DFT results

[r²SCAN] amorphous In-Ga-Zn-O (In:Ga:Zn = 2:1:3), O atom (bonded to 1 Ga and 3 Zn; 2.88 Å from the defect) at an O vacancy holding two H (charge +2; as one H on metal and a hydroxyl; the missing O was bonded to 3 In and 1 Zn; nearest metals In at 2.0 Å, Zn at 2.3 Å, In at 2.4 Å, In at 2.8 Å and Zn at 2.8 Å) (remark: such values missed their lab check; a learned potential made the glass; the sign means little, as η is near 1): quadrupole coupling C_Q of ¹⁷O = 2.73 MHz, field-gradient asymmetry η = 0.94
[harmonic transition-state theory on rev-vdW-DF2] CH3CH2I* → CH2CH2I* + H* on Rh(111) precovered with 9.9 F/nm², simulation cell of 1.01 nm² in the surface plane (remark: this method missed its lab check on clean surfaces' barriers; the barrier may be too high, as the path starts above the reactants' lowest state): log10 of the forward rate constant in s⁻¹ (200 °C) = 2.4, log10 of the forward rate constant in s⁻¹ (300 °C) = 4.0, log10 of the forward rate constant in s⁻¹ (400 °C) = 5.2, log10 of the backward rate constant in s⁻¹ (300 °C, per site at unit coverages) = 8.7
[GGA-PBEsol] interphase-boundary diffusion of Cl along coincidence-matched Cu(111)/O-terminated α-quartz SiO2(0001), commensurate 4:1 interface supercell, rotated 0°, SiO2 strained 2.8%/2.8% (remark: the same calculation in r2SCAN missed its lab check; an idealized interface): migration barrier of the pair of substitutional Cl and a vacancy on Cu sites (along [-101]) = 1.67 eV, migration barrier of the pair of substitutional Cl and a vacancy on Cu sites (along [1-21]) = 1.67 eV
[rev-vdW-DF2//r²SCAN+rVV10] adsorbed F2 on Si(111):Cl with every surface Si site bearing one Cl, intact molecule, surface coverage 0.87 nm^-2 (remark: not checked against measurements; at best metastable, as a reacted form is lower in r2SCAN+rVV10): adsorption energy (negative if bound) = -0.09 eV
[r²SCAN] alpha-alumina, interstitial Pt, spin magnetic moments of 1 and 0 μB in charge states +3 and +2, respectively (remark: the same atoms are lower as another defect; a lower electronic state was found; from an extrapolated curve; such barriers missed their lab check, and real ones can be far lower): classical capture barrier from the configuration-coordinate curves (electron capture at charge +3) = 1.62 eV
[r²SCAN with HSE06 band edges] rhombohedral barium titanate, Ta atom occupying a Ba lattice site, at the chemical-potential limit giving the lowest formation energy, Δμ(Ta) = -0.69 eV, Δμ(Ba) = -2.32 eV (elemental references) (remark: not checked against measurements): formation energy with Fermi level at valence band top (charge +3) = -6.75 eV, formation energy with Fermi level in mid gap = -0.81 eV
[rev-vdW-DF2] saturated AlN(10-10) with one Al–OH bond per topmost Al and one N–H bond per topmost N, band of the antisymmetric Si-C stretch of CH3 bonded to Si (mixed with the rock of CH3 bonded to Si; 2 modes per cell) at the reacting site after the step O-H* + SiMe3(NMe2) → O-SiMe3* + HNMe2, lateral cell size 0.9 nm² (remark: not checked against measurements; the product may have lower forms): infrared intensity (per cell, field normal to the surface) = 0.0 km/mol
[r²SCAN with a full core hole] amorphous In-Ga-Zn oxide (In:Ga:Zn = 3:2:1), mean spectrum of 8 random O atoms, defect-free, quenched sample 1, 1 eV broadening, energy scale calibrated to ZnO's measured peak (remark: such values missed their lab check; a learned potential made the glass): onset of the O K-edge absorption (where the cross-section reaches 0.25 Mb) = 531.58 eV, centroid of the O K-edge absorption (over 528 to 548 eV) = 538.50 eV, peak energy of the O K-edge absorption (1st of 2 peaks) = 533.6 eV, peak energy of the O K-edge absorption (2nd of 2 peaks) = 537.1 eV